Compound, Space group, Case, Method, Remark, Result
InScY6N8, "P2/m, #10", [100] axis strained uniaxially by -0.8%, DFT (r2SCAN), -, maximum first-shell bond length around scandium 2.340 Å; strain averaged over the two transverse directions 0.180 %
Sc2S3 (scandium(III) sulfide), "Fddd, #70", (001) in-plane biaxial strain of -1.2%, hybrid DFT (HSE06), -, maximum first-shell bond length around scandium 2.606 Å; strain along the (001) plane normal 0.621 %
AlScGa4Y2N8, "Amm2, #38", [001] axis strained uniaxially by -3%, hybrid DFT (HSE06), -, maximum first-shell bond length around scandium 2.098 Å
AuScBaTe3, "Cmcm, #63", (001) in-plane biaxial strain of -2.4%, hybrid DFT (HSE06), -, maximum first-shell bond length around scandium 3.046 Å; strain along the (001) plane normal 1.326 %
Sc2GeO5, C2/c, -1% uniaxial strain along [010], DFT (r2SCAN), -, maximum first-shell bond length around scandium 2.199 Å; strain averaged over the two transverse directions 0.302 %
Sc3Fe2RuSi3, Amm2, -1.2% biaxial strain in the (001) plane, DFT (PBEsol), -, maximum first-shell bond length around scandium 2.935 Å; strain along the (001) plane normal 0.927 %
Bi2Sc2Sb2Te9, "Cm, #8", 4 GPa, r2SCAN+D3(BJ), -, maximum first-shell bond length around scandium 2.964 Å; volume change -9.316 %
ZrSc4O, "C2/c, #15", [100] axis strained uniaxially by +3%, DFT (r2SCAN), -, maximum first-shell bond length around scandium 2.293 Å; strain averaged over the two transverse directions -0.735 %
Sc2Si4O11, "P-1, #2", [100] axis strained uniaxially by -1.6%, r2SCAN+D3(BJ), -, maximum first-shell bond length around scandium 2.083 Å; strain averaged over the two transverse directions 0.463 %
Sc6S2Se2Te5, "C2/m, #12", 1 GPa, HSE06+D3, doubtful: the result may have an error that comes from the set-up or the analysis, maximum first-shell bond length around scandium 2.963 Å
GaScY6N8, "P2/m, #10", (001) in-plane biaxial strain of -3%, DFT (r2SCAN), -, maximum first-shell bond length around scandium 2.314 Å; strain along the (001) plane normal 1.485 %
Sc3AsSeS, "Imm2, #44", (001) in-plane biaxial strain of -1%, DFT (r2SCAN), -, maximum first-shell bond length around scandium 2.791 Å; strain along the (001) plane normal 0.693 %
Ga2ScAl3N4P2, Cm, -1% biaxial strain in the (001) plane, hybrid DFT (HSE06), -, maximum first-shell bond length around scandium 2.141 Å; strain along the (001) plane normal 0.667 %
Sc3S, "Cmcm, #63", [010] axis strained uniaxially by -3%, DFT (r2SCAN), -, maximum first-shell bond length around scandium 2.810 Å; strain averaged over the two transverse directions 0.673 %
NiSc5, "C2/m, #12", 2 GPa, DFT (r2SCAN), -, maximum first-shell bond length around scandium 3.777 Å; volume change -3.029 %
Al2ScLaO6, "Imm2, #44", (001) in-plane biaxial strain of -1.6%, DFT (r2SCAN), -, maximum first-shell bond length around scandium 2.185 Å; strain along the (001) plane normal 0.970 %